Computed values

CsCl-type PuSe by vdW-DF-cx+SOC -> computed E_gap 0.00 eV
LiAg2TaSe4 (I-4) by DFT-r2SCAN -> hole effective mass (harmonic mean over directions) 0.873 m0